Q: What does DFT-r2SCAN give for UO2Cl2 (space group R-3m) (remark: doubtful)?
A: The hole mass (harmonic mean over directions) is 2.377 m_e.

Task: estimate the DFT-HSE06 result for SrAg2SnS3Se (space group P1) (-1.5% uniaxial strain parallel to [010]).
Answer: longest distance from Sr to its first shell of neighbours 3.453 Å and mean transverse strain 0.525 %

Task: estimate the HSE06+D3(BJ) result for C12H12S4 (space group P21/c) (at 8 GPa) (remark: doubtful: the cell isn't fully relaxed).
Answer: mean electron mass 3.55 m_e

Task: estimate the HSE06+D3 result for InS (space group P63/mmc) (at 2 GPa).
Answer: change in volume -6.705 %

Q: What does DFT-PBEsol give for V2WCr2 (space group R-3m)?
A: The elastic constant C33 is 338.5 GPa, the elastic constant C44 is 117.6 GPa, the Poisson's ratio (Hill average) is 0.334, the longitudinal speed of sound in a polycrystal is 6.094 km/s, the transverse speed of sound in a polycrystal is 3.043 km/s and the elastic Debye temperature is 435.3 K.

Task: estimate the PET-OMat-S+D3(BJ) (machine-learned potential) result for Ba4Au2SbP (space group P2/m) (remark: without LO-TO splitting).
Answer: top optical phonon 194 cm-1

Task: estimate the DD-r2SCANH result for CdAl2O4 (space group R3m).
Answer: calculated smallest direct gap 5.284 eV

Task: estimate the DFT (LDA) result for Li2HgBr4 (space group Fmm2).
Answer: calculated band gap 2.5 eV

Q: What does MACE-MPA-0+D3(BJ) (machine-learned potential) give for CuReO4 (space group I41cd)?
A: The shear modulus (Hill average) is 10.66 GPa, the Young's modulus (Hill average) is 29.43 GPa, the elastic constant C11 is 60.15 GPa, the elastic constant C12 is 20.76 GPa, the elastic constant C13 is 39.63 GPa and the elastic constant C33 is 56.51 GPa.

Q: What does DFT-PBEsol give for RbLiHfF6 (space group P312) (at the lattice parameters of RbLiTiF6)?
A: The shear modulus (Hill average) is 13.55 GPa, the Young's modulus (Hill average) is 36.33 GPa, the elastic constant C11 is 62.42 GPa, the elastic constant C12 is 33.34 GPa and the elastic constant C13 is 27.48 GPa.

Q: What does DFT-PBEsol give for Al6PSb5 (space group Pmmm) (at 4.5 GPa)?
A: The calculated band gap is 0.0 eV.

Q: What does DFT-PBEsol give for PdNi3GeSi3 (space group R3) (-1% uniaxial strain along [11-20])?
A: The density of states within about 0.2 eV of the Fermi level is 0.365 states/eV per atom, the energy relative to the unstrained cell is 0.407 meV/atom and the uniaxial stress, positive in tension is -1.102 GPa.

Q: What does HSE06+D3 give for C10H10O2S2 (space group C2/c) ((010) plane strained biaxially by +0.75%)?
A: The longest distance from O to its first shell of neighbours is 1.420 Å and the strain normal to the (010) plane is -0.421 %.

Task: estimate the PBEsol+SOC result for Ru4Co5 (space group I4/mmm) (remark: doubtful).
Answer: net moment 0.2 μB/atom

Q: What does DFT-HSE06 give for α-PbO2-type SnO2 (space group Pbcn) (+1.2% uniaxial strain parallel to [001])?
A: The longest distance from Sn to its first shell of neighbours is 2.101 Å and the mean transverse strain is -0.377 %.

Q: What does PBEsol+SOC give for U2CoS5 (space group C2/c) ((001) plane strained biaxially by +1.5%)?
A: The density of states within about 0.4 eV of the Fermi level is 1.419 states/eV per atom, the largest spin moment on one atom is 1.233 μB and the largest orbital moment on one atom, in size is 1.388 μB.